{"compound": "filled skutterudite ThRu4P12", "system": "neutral missing Ru atom (v_Ru), 34-atom simulation cell, with respect to the elemental phases", "method": "PET-MAD-S 1.6+D3(BJ) (machine-learned potential)", "formation enthalpy [eV]": 5.2}
{"compound": "Nb2W5", "space_group": "R-3m, No. 166", "system": "(0001)-oriented surface, slab thickness = 12.9 Å", "method": "r2SCAN meta-GGA", "surface energy [J/m²]": 3.6}
{"compound": "Ga2BAs3", "space_group": "I-4m2, No. 119", "system": "(100)-oriented surface, slab thickness = 5.6 Å", "method": "MACE-MPA-0 (machine-learned potential)", "surface energy [J/m²]": 0.5}
{"compound": "hexagonal GeO2", "system": "Pd at the Ge position (Pd_Ge), substituted fraction x = 1/9", "method": "DFT (PBEsol)", "remark": "doubtful", "calculated maximum gap around the Fermi energy [eV]": 0.767, "observed": "undoped GeO2 (hexagonal, quartz type, P3121): band gap = 6.6 eV"}
{"compound": "CaPd2Ag4", "space_group": "I4/mmm, No. 139", "system": "neutral missing Pd atom (v_Pd), 28 atoms per supercell", "method": "DFT (PBEsol)", "mean density of states in a window of roughly ±0.4 eV centred on EF [states/eV per atom]": 0.341}
{"compound": "o-ErMnO3", "system": "(001)-oriented surface, slab thickness = 5.2 Å", "method": "TASK", "conduction band minimum below the vacuum level [eV]": 4.2}
{"compound": "Ti2CuAl", "space_group": "P21/m", "system": "(001) surface, 7.5 Å film", "method": "DFT (PBEsol)", "vacuum work function [eV]": 4.2}
{"compound": "Ag2InGaSe2Te2", "space_group": "C2", "system": "(100) surface, 12.5 Å film", "method": "r2SCAN meta-GGA", "conduction band minimum below the vacuum level [eV]": 5.1}
{"compound": "MgPbSe2", "space_group": "C2/m, No. 12", "system": "(100)-oriented surface, slab thickness = 10.1 Å", "method": "HSE12", "conduction band minimum below the vacuum level [eV]": 3.5}
{"compound": "MgHfNiZn", "space_group": "F-43m, No. 216", "system": "(110)-oriented surface, slab thickness = 11.1 Å", "method": "SCAN+rVV10", "mean density of states in a window of roughly ±0.2 eV centred on EF [states/eV per atom]": 0.540}
{"compound": "TaNb2WS8", "space_group": "Pmm2", "system": "Cl substituting for S (next to 1 Nb and 2 Ta), 1 in 16", "method": "SCAN+rVV10", "remark": "doubtful: it includes the strain energy of another functional's geometry", "ΔE_sub [eV]": -0.9}
{"compound": "Zr2NiSi2", "space_group": "C2/m, No. 12", "system": "(010)-oriented surface, slab thickness = 5.8 Å", "method": "PBEsol+DMFT", "maximum dynamically screened moment of a d shell in the paramagnetic state [Bohr magnetons]": 0.039, "largest instantaneous d-shell magnetic moment [Bohr magnetons]": 1.032, "quasiparticle mass renormalization": 1.036}
{"compound": "AuCu2Sn3", "space_group": "P-3m1", "method": "HSE12", "mean density of states in a window of roughly ±0.4 eV centred on EF [states/eV per atom]": 0.252}
{"compound": "hP12-WB2", "method": "DFT (PBEsol)", "mean density of states in a window of roughly ±0.4 eV centred on EF [states/eV per atom]": 0.262}
{"compound": "La6GeTe5", "space_group": "C2/m, No. 12", "system": "(010)-oriented surface, slab thickness = 20.2 Å", "method": "r2SCAN meta-GGA", "⟨dNN⟩ [angstrom]": 3.114, "film thickness (nucleus to nucleus) [angstrom]": 18.53, "minimum atomic pair distance r_min [angstrom]": 2.922}
{"compound": "FeCo3Ge", "space_group": "Cmcm, No. 63", "system": "(001)-oriented surface, slab thickness = 5.9 Å", "method": "r2SCAN+rVV10", "vacuum work function [eV]": 4.8}
{"compound": "tetragonal WO3", "space_group": "P4/ncc", "system": "Pt substituting for W, 1 in 8", "method": "WC", "total spin moment ms of the cell [Bohr magnetons]": 2, "maximum atom-resolved spin moment [Bohr magnetons]": 0.761}
{"compound": "ScGa4AlN6", "space_group": "P3m1, No. 156", "system": "neutral missing N atom (v_N) (site 4 of 6), 36 atoms per supercell", "method": "evGW0@r2SCAN", "calculated maximum gap around the Fermi energy [eV]": 1.510, "calculated E_LUMO − E_HOMO [eV]": 1.337}
{"compound": "Mg2NiGa3", "space_group": "Cmcm, No. 63", "method": "HSE12", "mean density of states in a window of roughly ±0.4 eV centred on EF [states/eV per atom]": 0.249}
{"compound": "ordered Mg0.5Zn0.5Se", "space_group": "I-42d, No. 122", "system": "Sb at the Mg position (Sb_Mg), substituted fraction x = 1/8", "method": "DFT (PBEsol)", "remark": "doubtful", "total spin moment ms of the cell [Bohr magnetons]": 0.183, "maximum atom-resolved spin moment [Bohr magnetons]": 0.044}
{"compound": "Mo2Si3C5", "space_group": "Imm2, No. 44", "method": "DFT (PBEsol)", "mean density of states in a window of roughly ±0.4 eV centred on EF [states/eV per atom]": 0.405}
{"compound": "K3N", "space_group": "P63/mcm", "system": "P substituting for N, 1 in 6", "method": "DFT (PBEsol)", "mean density of states in a window of roughly ±0.4 eV centred on EF [states/eV per atom]": 0.791}
{"compound": "Ca4BiTe2Br", "space_group": "Cccm, No. 66", "method": "sX-LDA", "calculated VBM–CBM gap [eV]": 0.7}
{"compound": "TiPd", "space_group": "P21/m", "system": "(010) surface, 11.3 Å film", "method": "MS-PBEl", "remark": "doubtful: it includes the strain energy of another functional's geometry", "surface energy [J/m²]": 1.9}